Computed values

orthorhombic ZrGe2O6 (C222, no. 21) / LDA (remark: doubtful: it includes the strain energy of another functional's geometry) / E_f -2.37 eV/atom